Q: What does r2SCAN+rVV10 give for K<sub>3</sub>OBr (Pm-3m, #221)?
A: The electron DOS effective mass is 0.39 m₀, the effective density of states for electrons at room temperature is 6.1e+18 per cm³, the ΔE to next CB is 1.53 eV, the hole effective mass m<sub>p</sub>* is 1.8 m₀, the m<sub>h</sub>* (DOS) is 5.5 m₀ and the N<sub>v</sub> at room temperature is 3.2e+20 per cm³.

Task: estimate the r2SCAN+rVV10 result for C<sub>4</sub>H<sub>9</sub>ClO<sub>2</sub>S (P2<sub>1</sub>/c, #14).
Answer: electron DOS effective mass 4.9 m₀, effective density of states for electrons at room temperature 2.7e+20 per cm³, ΔE to next CB 0.00 eV, hole effective mass m<sub>p</sub>* 28 m₀, m<sub>h</sub>* (DOS) 21 m₀ and N<sub>v</sub> at room temperature 2.5e+21 per cm³

Task: estimate the r²SCAN result for Rb3Sc(PO4)2 (P-3m1).
Answer: electron DOS effective mass 2.2 m₀, effective density of states for electrons at room temperature 8e+19 per cm³, ΔE to next CB 0.19 eV, hole effective mass m<sub>p</sub>* 4.1 m₀, m<sub>h</sub>* (DOS) 11 m₀ and N<sub>v</sub> at room temperature 8.5e+20 per cm³

Q: What does r2SCAN+rVV10 give for C<sub>2</sub>H<sub>5</sub>N<sub>9</sub>O (P2<sub>1</sub>/c, #14)?
A: The electron DOS effective mass is 10 m₀, the effective density of states for electrons at room temperature is 8.2e+20 per cm³, the ΔE to next CB is 0.00 eV, the hole effective mass m<sub>p</sub>* is 7.0 m₀, the m<sub>h</sub>* (DOS) is 6.1 m₀ and the N<sub>v</sub> at room temperature is 3.8e+20 per cm³.

Task: estimate the r2SCAN+rVV10 result for RbNaHfS<sub>3</sub> (C2/c, #15).
Answer: electron DOS effective mass 2.3 m₀, effective density of states for electrons at room temperature 8.6e+19 per cm³, ΔE to next CB 0.74 eV, hole effective mass m<sub>p</sub>* 1.1 m₀, m<sub>h</sub>* (DOS) 1.1 m₀ and N<sub>v</sub> at room temperature 3e+19 per cm³

Q: What does r²SCAN give for Na<sub>4</sub>CrRh<sub>3</sub>S<sub>8</sub> (R-3m, #166)?
A: The electron DOS effective mass is 0.89 m₀, the effective density of states for electrons at room temperature is 2.1e+19 per cm³, the energy of the next same-spin conduction band above the lowest conduction band is 0.05 eV, the hole effective mass m<sub>p</sub>* is 3.1 m₀, the m<sub>h</sub>* (DOS) is 6.5 m₀ and the N<sub>v</sub> at room temperature is 4.2e+20 per cm³.

Q: What does r²SCAN give for Rb<sub>3</sub>RhF<sub>7</sub> (Cm, #8)?
A: The electron DOS effective mass is 15 m₀, the effective density of states for electrons at room temperature is 1.5e+21 per cm³, the energy of the next same-spin conduction band above the lowest conduction band is 2.48 eV, the separation between the spin-up and spin-down conduction band minima is 2.28 eV, the hole effective mass m<sub>p</sub>* is 19 m₀ and the m<sub>h</sub>* (DOS) is 8.3 m₀.

Task: estimate the r2SCAN+rVV10 result for LiSrSb (Pnma, #62).
Answer: electron DOS effective mass 0.62 m₀, effective density of states for electrons at room temperature 1.2e+19 per cm³, ΔE to next CB 0.46 eV, hole effective mass m<sub>p</sub>* 0.35 m₀, m<sub>h</sub>* (DOS) 0.42 m₀ and N<sub>v</sub> at room temperature 6.8e+18 per cm³

Task: estimate the r²SCAN result for ScGaMoO<sub>6</sub> (P4<sub>2</sub>nm, #102).
Answer: electron DOS effective mass 1.6 m₀, effective density of states for electrons at room temperature 5.2e+19 per cm³, ΔE to next CB 0.33 eV, hole effective mass m<sub>p</sub>* 2.1 m₀, m<sub>h</sub>* (DOS) 2.1 m₀ and N<sub>v</sub> at room temperature 7.5e+19 per cm³

Q: What does r²SCAN give for CsPu(AsO<sub>4</sub>)<sub>2</sub> (P-3, #147)?
A: The electron DOS effective mass is 24 m₀, the effective density of states for electrons at room temperature is 2.9e+21 per cm³, the energy of the next same-spin conduction band above the lowest conduction band is 0.37 eV, the separation between the spin-up and spin-down conduction band minima is 0.43 eV, the hole effective mass m<sub>p</sub>* is 7.6 m₀ and the m<sub>h</sub>* (DOS) is 8.4 m₀.

Task: estimate the r2SCAN+U result for Ac2ScCrO6 (P21/c).
Answer: electron DOS effective mass 1.8 m₀, effective density of states for electrons at room temperature 6.1e+19 per cm³, energy of the next same-spin conduction band above the lowest conduction band 0.01 eV, hole effective mass m<sub>p</sub>* 5.1 m₀, m<sub>h</sub>* (DOS) 6.4 m₀ and N<sub>v</sub> at room temperature 4e+20 per cm³

Q: What does r2SCAN+U give for Li<sub>3</sub>CoGa<sub>3</sub>O<sub>8</sub> (R-3m, #166)?
A: The electron DOS effective mass is 7.4 m₀, the effective density of states for electrons at room temperature is 5.1e+20 per cm³, the energy of the next same-spin conduction band above the lowest conduction band is 0.01 eV, the hole effective mass m<sub>p</sub>* is 2.2 m₀, the m<sub>h</sub>* (DOS) is 3.0 m₀ and the N<sub>v</sub> at room temperature is 1.3e+20 per cm³.

Task: estimate the r²SCAN result for Li<sub>2</sub>(SH)(SeH) (Pmc2<sub>1</sub>, #26).
Answer: electron DOS effective mass 0.64 m₀, effective density of states for electrons at room temperature 1.3e+19 per cm³, ΔE to next CB 0.41 eV, hole effective mass m<sub>p</sub>* 1.0 m₀, m<sub>h</sub>* (DOS) 1.2 m₀ and N<sub>v</sub> at room temperature 3.2e+19 per cm³

Task: estimate the r²SCAN result for Y<sub>3</sub>Ga<sub>5</sub>HfO<sub>14</sub> (P321, #150).
Answer: electron DOS effective mass 0.41 m₀, effective density of states for electrons at room temperature 6.6e+18 per cm³, ΔE to next CB 1.43 eV, hole effective mass m<sub>p</sub>* 4.5 m₀, m<sub>h</sub>* (DOS) 11 m₀ and N<sub>v</sub> at room temperature 9.3e+20 per cm³

Task: estimate the r²SCAN result for CsRhF<sub>6</sub> (R-3, #148).
Answer: electron DOS effective mass 17 m₀, effective density of states for electrons at room temperature 1.8e+21 per cm³, energy of the next same-spin conduction band above the lowest conduction band 0.00 eV, hole effective mass m<sub>p</sub>* 29 m₀, m<sub>h</sub>* (DOS) 19 m₀ and N<sub>v</sub> at room temperature 2.1e+21 per cm³

Task: estimate the r2SCAN+rVV10 result for Ba<sub>2</sub>MnGaS<sub>5</sub> (Cmc2<sub>1</sub>, #36).
Answer: electron DOS effective mass 3.4 m₀, effective density of states for electrons at room temperature 1.6e+20 per cm³, energy of the next same-spin conduction band above the lowest conduction band 1.19 eV, hole effective mass m<sub>p</sub>* 2.0 m₀, m<sub>h</sub>* (DOS) 4.1 m₀ and N<sub>v</sub> at room temperature 2.1e+20 per cm³